adatom of O on free-standing monolayer MoS2 (2H) under 2% biaxial compression; hybrid DFT (HSE06) (remark: not checked against measurements); formation energy when neutral (from O2 gas): -0.30 eV
nitrogen adatom on silicon (111) whose top-layer atoms each carry one hydrogen atom, coverage of 0.87 × 10¹⁴ cm⁻²; RPBE-D3//r²SCAN+rVV10 (remark: not checked against measurements; at best metastable, as a reacted form is lower in r2SCAN+rVV10; a bond of the surface opens); adsorption energy (negative if bound): -3.81 eV; adsorption energy (against half a free N2 molecule): 1.25 eV
gaseous PbBr3⁺, singlet, rearranged, cation of: lead tribromide; ωB97X-D3(BJ); shortest Pb-Br distance: 2.497 Å
hcp Ru(11-20) with a flat, clean surface, 80 Å² surface cell; DFT (r2SCAN) (remark: not checked against measurements); fraction of reflected electrons that keep their in-plane wavevector: 1; fraction of electrons reflected into another band: 0.43
an N dangling bond (backed by two Si) near the interface of Si3N4 on the polar faces of GaN, 3.4 Å into the amorphous Si3N4 from interface 2, the N face, (000-1), of GaN against Si3N4; hybrid DFT (HSE06) (remark: one site in one model; the defect moves or rebonds away from this site; this method missed its lab check; includes rebonding); mass-weighted displacement ΔQ between the charge states (+1/0): 6.7 amu^½ Å
a free-standing (001) film of 6 cation layers cut from brookite (Pbca) TiO2, indexed on a 9.2 × 5.4 × 5.1 Å cell, with 2 HCl taken up on each face per 50 Å² cell; one-shot HSE06 on r²SCAN+rVV10 orbitals and geometries (remark: not checked against measurements; sensitive to the arrangement of H; one-shot gaps come out too wide in this compound; the k-mesh can miss a band edge); electron affinity (mean of both faces): 4.57 eV; calculated band gap (counting any surface states): 4.26 eV
amorphous Al₂O₃ with 7.2 OH per 100 Å² of surface, reaction Mo(CO)6 → Mo(CO)5* + CO at a full inhibitor layer of pivalic acid (bound by tBuCOOH + OH* → C5H9O2* + H2O; 3.6 per nm²), less one molecule per cell,, cell footprint 1.11 nm²; r²SCAN+rVV10 (remark: not checked against measurements; one patch of a glass that a learned potential made; the slab has a lower form); transition-state energy (relative to the separated reactants): 1.43 eV; activation barrier (from the adsorbed state): 1.95 eV; reaction energy (from the separated reactants to the adsorbed products): 1.33 eV; reaction energy (from the separated reactants to the separated products): 1.17 eV
low-density non-crystalline InGaZnO₄ (mass density 5.53 g/cm³), O atom (bonded to 1 In, 2 Ga and 1 Zn; 3.01 Å from the defect) at interstitial H (charge -1; as H on metal; nearest metals Ga at 1.5 Å, Ga at 2.5 Å, Ga at 2.6 Å, Zn at 3.2 Å and Ga at 3.4 Å); HSE06 on r²SCAN geometries (remark: such values missed their lab check; a learned potential made the glass; usually not the lowest form at this charge; includes a lasting rearrangement of the glass); quadrupole coupling C_Q of ¹⁷O: 3.11 MHz
non-polar orthorhombic (Pbcn) HfO2 with Ca on 3.12% of the cation sites, compensating vacancies on 1.56% of the O sites and uncompensated vacancies on 1.56% of the O sites, zero external stress, random alloy modelled by one Hf₃₁CaO₆₂ SQS; r²SCAN+rVV10 (remark: not checked against measurements); calculated band gap (counting any defect levels): 1.87 eV
Al-decorated O vacancy (2 adjacent Hf replaced with 2 Al) in the vicinity of the a-HfO₂-on-a-In₂O₃ interface, 5.4 Å from interface 1 on the amorphous HfO₂ side; hybrid DFT (HSE06) (remark: one site in one model; a nearby site is lower; a lower state of another sort isn't counted; a lower structure may be missing; includes a wider rearrangement of the stack; a hybrid's energy for a metal is a doubtful reference; not checked against measurements); passivation reaction energy (negative if exothermic) exchanging atoms with fcc Al and hcp Hf (Fermi level at mid-gap of amorphous In2O3): 5.82 eV
aqueous [FeF4]²⁻, distorted tetrahedral, quintet; ωB97M-V/SMD//B3LYP-D4 with no outer waters; HOMO energy: -7.343 eV; LUMO energy (may be a diffuse state): 0.996 eV; continuum solvation energy: -884.5 kJ/mol; dipole moment (about the center of mass): 0.02 D
monoclinic hafnia (#14), Zr_Hf–V_O complex, O site type: 4 × Hf at mean 2.20 Å, spin polarization 1 μB at q = +1 and 0 μB at q = 0, metastable minimum used for q = +1; DFT (r2SCAN) (remark: the host also self-traps holes; such energies were too low in their lab check); vertical emission energy if radiative (hole capture at charge 0): 2.00 eV; vertical photoionization energy (hole release from charge +1): 3.82 eV
gas-phase reaction Ru(C6H6) + Si(OH)(NH2)3 → RuH(OSi(NH2)3)(C6H6), second reactant: a molecular model of a silanol on nitride; surface modeled: silicon nitride; transition-state theory with Eckart tunneling on PBE0-D3(BJ)//ωB97X-D3(BJ) (ωB97X-V for some structures) (remark: not checked against measurements; another of the model's groups binds in the highest saddle, which may lie too low; needs a change of spin, so may be far slower; overstated, as the saddle lies below the reactants); log10 of the rate constant in cm³ molecule⁻¹ s⁻¹ (100 °C, singlet path, high-pressure limit): -9.6; log10 of the rate constant in cm³ molecule⁻¹ s⁻¹ (200 °C, singlet path, high-pressure limit): -9.6; log10 of the rate constant in cm³ molecule⁻¹ s⁻¹ (300 °C, singlet path, high-pressure limit): -10.1; log10 of the rate constant in cm³ molecule⁻¹ s⁻¹ (400 °C, singlet path, high-pressure limit): -10.9
subsurface interstitial C under the Al-terminated θ-CuAl2(001) surface, 1.4 C atoms/nm², most stable site up to 2.15 Å deep; BEEF-vdW on rescaled rev-vdW-DF2 geometries (remark: the same calculation in rev-vdW-DF2 missed its lab check on pure metals); absorption energy (C taken from gaseous CH4 minus 2 H2, negative if exothermic): 2.70 eV; energy relative to C on the surface: 0.59 eV
wurtzite GaN with Y on 16.7% of the cation sites, stress-free, one quasi-random Ga40Y8N48 cell; DFT (LDA) (remark: not checked against measurements); lattice constant a: 3.257 Å; lattice constant c: 5.204 Å
surface reaction BHF_ads → BF_ads + H_ads on single-crystal Mo(321); RPBE//rev-vdW-DF2 (remark: not checked against measurements); reaction energy (each species adsorbed separately): -0.47 eV
bare GaN(10-10), surface N atom (bonded to 3 Ga, and to Mo of the adsorbate; 0.1 Å above the adsorbate-free surface's top heavy atom) beside reacted MoO2Cl2 (split into ClMoO2 (on Ga and N) and Cl (on Ga)), coverage 1.01 per nm²; PBEsol ΔSCF on r²SCAN+rVV10 geometries (remark: its lab check passed, but had no case like this; other products may be lower); core-level N 1s binding energy (from the vacuum level of the adsorbate-free surface, calibrated to one measured line): 402.67 eV; core-level N 1s binding-energy shift (relative to the substrate's own line): 0.59 eV
w-ZnO:Sr with Sr at 4.17% of cation sites, zero external stress, random alloy modelled by one Zn₄₆Sr₂O₄₈ SQS; r²SCAN+rVV10 (remark: this method missed its lab check); optical permittivity perpendicular to c: 4.33; optical permittivity along c: 4.38
rutile TiO2, (111) film strained 25% of the way to the lattice of RhO2, space group C2/m, the ideal rutile cell's axes a ≤ b; r²SCAN+rVV10 (remark: not checked against measurements; its symmetry isn't settled; from finite fields, so perhaps 2-3% low); optical permittivity along a: 6.36; optical permittivity along b: 6.36; optical permittivity along c: 7.61
the aqueous cleavage of the Si-N bond of Si(OH)2-NH in the ring Si(OH)2NH(SiH2NH)2 (a cluster model of silicon nitride) by H3PO4, 3 further explicit waters, etchant at 1 mol/L, associative path; ωB97M-V/SMD//B3LYP-D4 (remark: this method missed its lab check; ωB97M-V's Si-N barriers are far below those from measured etch rates); Gibbs energy barrier at 25 °C (largest rise from the reactants or any minimum reached first): 30.3 kJ/mol; log10 of the Eyring rate per bond in s⁻¹ (25 °C, 1 mol/L of etchant): 7.5; log10 of the second-order Eyring rate constant per bond in L mol⁻¹ s⁻¹ (25 °C, dilute limit): 7.5
the reaction Ni(cyclo[CCHCHCHCH])(CH2CHCH2)* → Ni(CH2CHCH2)* + cyclo[CCHCHCHCH]* on Ni/Si-terminated NiSi(111); RPBE//rev-vdW-DF2 (remark: the barrier may be far too high, as the path may not begin at the reactant's lowest pose; DFT didn't follow the whole path); activation barrier from the adsorbed reactant: 0.52 eV
Sb_In in free-standing monolayer InSe; r²SCAN+rVV10 (remark: such values missed their lab check); transition level above valence band (+2/+1): 0.07 eV; transition level below conduction band (+2/+1): 2.01 eV; transition level relative to the vacuum level (+2/+1): -6.20 eV; transition level above valence band (+1/0): 0.67 eV; transition level below conduction band (+1/0): 1.40 eV; transition level relative to the vacuum level (+1/0): -5.60 eV
gas-phase dissociation GeCl2(NEt2)⁺ → GeCl(NEt2)⁺ + Cl; ωB97M-V//ωB97X-D3(BJ) (remark: not checked against measurements; the ion is at best metastable); dissociation energy at 0 K: 2.84 eV
gaseous InH(OH)2, name: hydridodihydroxoindium; B2GP-PLYP-D3(BJ)//ωB97X-D3(BJ) (remark: not checked against measurements); vertical ionization energy: 10.85 eV; adiabatic ionization energy (the cation is rearranged): 7.38 eV; adiabatic electron affinity: 0.81 eV; anion vertical detachment energy: 1.79 eV
Hf(OiPr)4 adsorbed on amorphous SiO2 with 4.1 F per nm², undissociated, 0.69 molecules/nm²; HSE06-D3//r²SCAN+rVV10 (remark: not checked against measurements; one small patch, and a learned potential made the glass; counts from the monomer, though the vapour can be largely dimers; the surface is metastable, as it has a lower form); adsorption energy (negative if bound): -1.38 eV
gaseous SiMeF, name: fluoro(methyl)silicon; binary-encounter-Bethe (BEB) theory on Hartree-Fock orbitals with an ωB97M-V threshold (remark: not checked against measurements); total electron-impact ionization cross section at 70 eV: 6.97 Å²; total electron-impact ionization cross section at 100 eV: 6.79 Å²; total electron-impact ionization cross section at 200 eV: 5.43 Å²; total electron-impact ionization cross section at 500 eV: 3.23 Å²; total electron-impact ionization cross section at 1000 eV: 1.97 Å²
gas-phase reaction SnMe3(NMe2) → SnMe2(NMe2) + Me; PBE0-D3(BJ); bond dissociation enthalpy at 298 K: 264.9 kJ/mol; reaction entropy at 298 K and 1 bar: 155 J/(mol K)
tetragonal Y₂Cu₂In intermetallic (#127), cell and coordinates from the r²SCAN meta-GGA; hybrid DFT (HSE06); mean Fermi velocity: 4.78 ×10⁵ m/s
bare W(110) versus amorphous SiO2 with 4.1 OH per nm², initial uptake of MoOCl4 after the inhibitor aniline (100 Pa; a full layer wherever it stays), precursor at 10 Pa; transition-state theory on r²SCAN+rVV10 (no better than guessing on published processes) (remark: this method missed its lab check on sticking probabilities; first steps on ideal surfaces, not a film's selectivity; one patch of a glass that a learned potential made; the slab has a lower form; this approach missed its lab check on selectivity; uptake on W(110) may be too high); log10 of the uptake rate on W(110) over that on SiO2 (250 °C): 1.2; log10 of the uptake rate on W(110) over that on SiO2 (400 °C): 1.8; log10 of the uptake rate on W(110) over that on SiO2 (550 °C): 2.3
non-polar orthorhombic (Pbcn) Hf0.5Zr0.5O2 with Ga on 3.12% of the cation sites and Ta on 3.12% of the cation sites, stress-free, one quasi-random Hf15Zr15GaTaO64 cell; DFT (PBEsol) (remark: not checked against measurements); shortest edge of the pseudocubic cell: 4.930 Å; middle edge of the pseudocubic cell: 5.182 Å; longest edge of the pseudocubic cell: 5.679 Å
bare C54-TiSi2(001), surface Ti atom (bonded to 8 Si, and to O of the adsorbate; 0.1 Å above the adsorbate-free surface's top heavy atom) beside intact adsorbed O2, coverage 0.64 per nm²; RPBE ΔSCF on r²SCAN+rVV10 geometries (remark: its lab check passed, but had no case like this; the thin slab distorts; the surface is metastable, as it has a lower form; at best metastable, as a reacted form is lower); core-level Ti 2p3/2 binding-energy shift (relative to the substrate's own line): 0.77 eV
tetragonal Y₂Au₂In intermetallic (#127), cell and coordinates from the r²SCAN meta-GGA; HSE06 + Boltzmann transport with a constant relaxation time (remark: the same calculation in r2SCAN missed its lab check on Hall coefficients for a constant mean free path; the mean Hall coefficient's sign depends on the scattering that is assumed; so anisotropic that a polycrystal's value can lie far from the mean); ordinary weak-field Hall coefficient at 295 K (negative if electron-like) (field along a): -1.04 ×10⁻¹⁰ m³/C; ordinary weak-field Hall coefficient at 295 K (negative if electron-like) (field along c): -3.77 ×10⁻¹⁰ m³/C; ordinary weak-field Hall coefficient at 295 K (negative if electron-like) (averaged over directions): -1.95 ×10⁻¹⁰ m³/C